{"formula": "rhombohedral MoSeTe", "sg": "R3m", "case": "[1-100], [11-20] shear strain component = +4.5%", "xc": "PBE+D3(BJ)", "energy relative to the unstrained structure [meV/atom]": 8.393, "shearing stress (τ) [GPa]": 2.722}
{"formula": "PdAu3", "sg": "C2/m", "case": "+0.8% biaxial strain in the (100) plane", "xc": "SevenNet-l3i5 (machine-learned potential)", "energy relative to the unstrained structure [meV/atom]": 0.966, "average in-plane normal stress (+ tensile, − compressive) [GPa]": 1.083}
{"formula": "orthorhombic PtCo3Fe2", "sg": "Cmmm", "case": "+1.6% biaxial strain parallel to (100)", "xc": "DFT (PBEsol)", "remark": "doubtful", "energy relative to the unstrained structure [meV/atom]": 7.762}
{"formula": "tetragonal perovskite TiBaO3", "case": "+1.5% biaxial strain parallel to (100)", "xc": "SevenNet-0 (machine-learned potential)", "energy relative to the unstrained structure [meV/atom]": 3.148, "average in-plane normal stress (+ tensile, − compressive) [GPa]": 2.392}
{"formula": "trigonal Al2InP3", "sg": "P3m1", "case": "under uniaxial strain of +1% in the [1-100] direction", "xc": "DFT-LDA", "energy relative to the unstrained structure [meV/atom]": 0.765, "uniaxial stress (tension positive) [GPa]": 1.123}
{"formula": "tetragonal Fe5B2Si", "sg": "I4/mcm", "case": "-2.4% biaxial strain in (001), no Poisson relaxation", "xc": "PET-OMat-S (machine-learned potential)", "energy relative to the unstrained structure [meV/atom]": 17.63, "average in-plane normal stress (+ tensile, − compressive) [GPa]": -12.75}
{"formula": "tetragonal SnHfGe2O8", "sg": "I-4", "case": "uniaxially strained by +1.6% along [001], zero transverse strain", "xc": "SevenNet-l3i5 (machine-learned potential)", "energy relative to the unstrained structure [meV/atom]": 1.909, "uniaxial stress (tension positive) [GPa]": 3.477}
{"formula": "trigonal ordered Ga0.5Al0.5N", "sg": "P3m1", "case": "+1% biaxial strain parallel to (0001)", "xc": "PET-OMat-S (machine-learned potential)", "energy relative to the unstrained structure [meV/atom]": 3.005, "average in-plane normal stress (+ tensile, − compressive) [GPa]": 4.151}
{"formula": "filled skutterudite Fe4LaP12", "case": "under uniaxial strain of -2.4% in the [111] direction", "xc": "PET-OMAD-S (machine-learned potential)", "energy relative to the unstrained structure [meV/atom]": 6.980, "uniaxial stress (tension positive) [GPa]": -6.933}
{"formula": "trigonal Cu5AgCl6", "sg": "P3m1", "case": "under uniaxial strain of -0.75% in the [11-20] direction", "xc": "DFT-LDA", "energy relative to the unstrained structure [meV/atom]": 0.110, "uniaxial stress (tension positive) [GPa]": -0.201}
{"formula": "cubic Si4GeC3", "sg": "P-43m", "case": "under uniaxial strain of -0.5% in the [111] direction", "xc": "SevenNet-l3i5 (machine-learned potential)", "energy relative to the unstrained structure [meV/atom]": 0.229, "uniaxial stress (tension positive) [GPa]": -1.111}
{"formula": "monoclinic NiCo2Li3O6", "sg": "C2/m", "case": "+0.8% biaxial strain parallel to (001)", "xc": "PET-OMat-S (machine-learned potential)", "energy relative to the unstrained structure [meV/atom]": 0.744, "average in-plane normal stress (+ tensile, − compressive) [GPa]": 1.794}